1. α-cristobalite SiO2(101) with single silanols (one OH per surface Si) at 4.9 per nm², reaction O-WF5* + H2 → O-WHF4* + HF (co-reactant's ligand exchange; following O-H* + WF6 → O-WF5* + HF; the grafted W is bonded to one O of the surface), in-plane supercell area 1.63 nm²: r²SCAN+rVV10 zero-point vibrational contribution to the activation energy out of the adsorbed precursor state 0.09 eV, zero-point vibrational energy (ZPVE) correction to the TS energy, relative to the separated reactants 0.14 eV, ZPE correction to the adsorption energy of the unreacted adsorbed state 0.06 eV, zero-point correction to ΔE_rxn, from the separated reactants to the separated products 0.15 eV